[DFT (PBEsol)] Ag2PdLi2 (space group R-3m): phonon-limited resistivity along the most conductive direction at 300 K = 2.48 μΩ cm, ratio of the largest to the smallest principal resistivity = 5.74, Ziman resistivity ρ_e-ph at T = 77 K = 0.57 μΩ cm, temperature coefficient of the phonon-limited resistivity at 300 K = 0.37 % per K, Drude relaxation time at 300 K = 30.3 fs, unscreened plasma energy ħω_p calculated with the PBEsol functional = 6.86 eV
[r2SCAN meta-GGA] Rh2RbP2 (space group I4/mmm): phonon-limited resistivity along the most conductive direction at 300 K = 13.86 μΩ cm, ratio of the largest to the smallest principal resistivity = 20.67, ρ_ph(77 K) from Ziman's formula with r2SCAN = 2.43 μΩ cm, phonon-limited (1/ρ)(dρ/dT) at T = 300 K from r2SCAN = 0.39 % per K, Drude momentum relaxation time at T = 300 K calculated with r²SCAN = 20.4 fs, Drude plasma frequency calculated with r2SCAN = 3.44 eV